DFT results

| crystal | case | method | remark | result |
|---|---|---|---|---|
| a-GaZnO (Ga:Zn = 5:1) | Ga atom (with a share of the trapped electrons; neighbours O at 1.92, 1.92 and 1.93 Å; H at 2.15 Å; nearest metal Ga at 2.44 Å; 1.54 Å from the defect) at an O vacancy holding one H (charge -1; as H on metal; the missing O was bonded to 3 Ga; nearest metals Ga at 1.5 Å, Ga at 1.7 Å, Ga at 1.9 Å, Ga at 3.3 Å and Ga at 3.5 Å) | HSE06 ΔSCF on r2SCAN geometries | not checked against measurements; a learned potential made the glass; metals trap two of the electrons, and in HSE06 such forms are almost never as stable as charge +1; without the cell's charged background, about 0.2 eV higher per unit of positive charge | Ga 2p core-level binding energy shift relative to the Ga average in the defect-free film -0.47 eV |
| gas-phase dissociation InMe → In + CH3 | - | PBE0-D3(BJ)//ωB97X-D3(BJ) | not checked against measurements | dissociation energy at 0 K 2.14 eV |